Calculated properties

Calculations on CsCl-type RhIn (#221) with BEEF-vdW yield a density of states within about 0.2 eV of the Fermi energy of 0.649 states/eV per atom and a mean Fermi velocity ⟨vF⟩ of 3.913 10⁵ m/s.